Simulation summary

crystal, symmetry, case, theory, remark, result, observed
Mg6Ca2SrN6, #162, -, PBEsol, -, "average high-frequency dielectric constant 5.899; lattice thermal conductivity at 300 K, averaged over x, y and z 8.090 W/(m·K); phonon thermal conductivity κph in the plane normal to c at 300 K 8.670 W/(m·K); c-axis κ_lat at 300 K 6.928 W/(m·K); Tr(κL)/3 at 300 K with zero isotopic mass variance 8.196 W/(m·K); static refractive index n(0) averaged over directions 2.429", -
ZnCsSbBrCl5, #1, -, r²SCAN, -, average high-frequency dielectric constant 3.048; static refractive index n(0) averaged over directions 1.746, -
HfSnF6, #225, -, PBEsol, -, average high-frequency dielectric constant 2.363; static refractive index n(0) averaged over directions 1.537; birefringence (ne − no) 0.000, -
AgLi3Sr4As4, #44, -, PBEsol, doubtful, average high-frequency dielectric constant 10.09; static refractive index n(0) averaged over directions 3.177, -
CuCs5O2Te, #123, pressurized to 0.5 GPa, r²SCAN+D3(BJ)-ATM, doubtful, average high-frequency dielectric constant 3.565; static refractive index n(0) averaged over directions 1.888, -
Sr2AsI, #166, -, PBEsol, -, average high-frequency dielectric constant 6.228; static refractive index n(0) averaged over directions 2.496, -
cotunnite-type zirconia, -, -, r²SCAN+D3(BJ), -, average high-frequency dielectric constant 5.763; static refractive index n(0) averaged over directions 2.401, "ZrO2 (phase not stated): electronic permittivity = 4.8 (refractive index squared), refractive index = 2.13"
Ca2LiPSe, #123, "under biaxial strain of -4.5% in the (001) plane, other dimensions fixed", PBEsol, doubtful, average high-frequency dielectric constant 7.439; static refractive index n(0) averaged over directions 2.728, -
Ba3MoO6, C2/m, +0.75% biaxial strain in the (001) plane, AK13, -, average high-frequency dielectric constant 4.255; static refractive index n(0) averaged over directions 2.063, -
HgMgS2, #122, -, PBEsol, doubtful, "average high-frequency dielectric constant 6.223; lattice thermal conductivity at 300 K, averaged over x, y and z 1.551 W/(m·K); phonon thermal conductivity κph in the plane normal to c at 300 K 1.550 W/(m·K); c-axis κ_lat at 300 K 1.552 W/(m·K); Tr(κL)/3 at 300 K with zero isotopic mass variance 1.571 W/(m·K); static refractive index n(0) averaged over directions 2.494", -
ZnHg2MgS4, #121, -, PBEsol, doubtful, average high-frequency dielectric constant 7.299; static refractive index n(0) averaged over directions 2.702, -
Al2TeS, #12, -, r²SCAN+D3(BJ)-ATM, -, average high-frequency dielectric constant 6.064; static refractive index n(0) averaged over directions 2.462, -